Calculated properties

## Cs2KRbPt2C4 [Cm], (010)-plane biaxial strain: -1%
HSE06 results
longest Rb–X distance (X = first-shell neighbor): 3.943 Å
lattice strain Δd/d_0 of the (010) planes: 0.797 %

## RbHS [Cmcm], under 3 GPa
r²SCAN results
longest Rb–X distance (X = first-shell neighbor): 3.361 Å
change in cell volume: -17.00 %

## Rb3K3Hg3Te2Se [Imm2]
r²SCAN results
longest Rb–X distance (X = first-shell neighbor): 4.481 Å

## Rb4AlGa3Si2Ge2 [Imm2], ε_[001] = +1.6%, uniaxial
r²SCAN results
longest Rb–X distance (X = first-shell neighbor): 4.298 Å
mean strain normal to the load axis: -0.244 %

## RbTlPdF3Br [Pm], -2% biaxial strain in the (001) plane
r²SCAN results
longest Rb–X distance (X = first-shell neighbor): 2.918 Å
lattice strain Δd/d_0 of the (001) planes: 1.543 %

## cesium rubidium indium bromide CsRb2InBr4 [P2/m], ε_[010] = +3.6%, uniaxial
r²SCAN results
longest Rb–X distance (X = first-shell neighbor): 3.543 Å
mean strain normal to the load axis: -1.363 %

## RbSnInBr4Cl2 [C2], -2.4% biaxial strain in the (001) plane
r²SCAN results
longest Rb–X distance (X = first-shell neighbor): 3.498 Å
lattice strain Δd/d_0 of the (001) planes: 3.844 %

## rubidium silver gold sulfide RbAg2AuS2 [C2/m], (010)-plane biaxial strain: -1.6%
r²SCAN results
longest Rb–X distance (X = first-shell neighbor): 4.112 Å

## cesium rubidium aluminum sulfide CsRbAl2S4 [C2], ε_[010] = -2%, uniaxial
r²SCAN results
longest Rb–X distance (X = first-shell neighbor): 3.716 Å
mean strain normal to the load axis: 0.535 %

## CsK2RbAu2P2 [Pm], (001)-plane biaxial strain: -1%
HSE06 results
longest Rb–X distance (X = first-shell neighbor): 4.181 Å
lattice strain Δd/d_0 of the (001) planes: 1.187 %

## RbAsS2 [Cc], (010)-plane biaxial strain: +2%
r²SCAN results
longest Rb–X distance (X = first-shell neighbor): 3.739 Å
lattice strain Δd/d_0 of the (010) planes: -0.934 %